Calculated properties

manganese vanadium oxide (MnVO4) (space group C2/m, #12) / r2SCAN+U+rVV10 / heat of formation -2.17 eV atom⁻¹
lutetium zinc oxide (Lu2ZnO4) (space group Fd-3m, #227) / DFT (r2SCAN) / density ρ 8.48 g cm⁻³ / formation energy ΔEcp relative to the most competing phases 140 meV per atom / E_coh 6.16 eV atom⁻¹
potassium nickel oxide (K3NiO4) (space group I-42m, #121) / DFT (r2SCAN) / net magnetization 0.62 Bohr magnetons per atom
cadmium germanium phosphide chalcopyrite / HSEsol / heat of formation -0.15 eV atom⁻¹; vs observed: formation enthalpy = -97.2 kJ/mol
strontium rhodium hydride (Sr2RhH5) (space group I4mm, #107) / DFT (PBE) / atomic volume 13.9 Å³ per atom
RbY2F7 (space group Cmmm) / hybrid DFT (HSE06) / heat of formation -4.07 eV atom⁻¹
rhenium nitride (Re3N) (space group P-6m2, #187), spin-paired calculation / DFT (r2SCAN) / heat of formation -0.10 eV atom⁻¹
KHI2 (space group I4/mcm, #140) / r2SCAN+rVV10 / G 7 GPa / modulus of elasticity 18 GPa
calcium vanadium fluoride (CaVF5) (space group C2/c, #15) / r2SCAN+U / heat of formation -3.65 eV atom⁻¹
tetragonal lead tellurite / DFT (PBE) / net magnetization 0.00 Bohr magnetons per atom
hafnium trifluoride (HfF3) (space group P63/mcm, #193) / r2SCAN+rVV10 / atomic volume 14.1 Å³ per atom
rubidium cadmium chloride (RbCdCl3) (space group Pnma, #62) / r2SCAN+rVV10 / computed band gap 4.33 eV
YScCuZn (space group P4/nmm) / DFT (PBEsol) / heat of formation -0.29 eV atom⁻¹
silver bismuth selenide (AgBiSe2) (space group P3m1, #156) / r2SCAN+rVV10 / heat of formation -0.30 eV atom⁻¹; vs observed: AgBiSe2 (P-3m1): formation enthalpy = -94.1 kJ/mol (298 K, EMF)
barium indium oxide (BaIn2O4) (space group Fd-3m, #227) / r2SCAN+rVV10 / heat of formation -2.16 eV atom⁻¹
Tm-Pt-Al compound TmPtAl (space group Pnma, #62) / DFT (PBE) (remark: 4f levels left out) / computed band gap 0.00 eV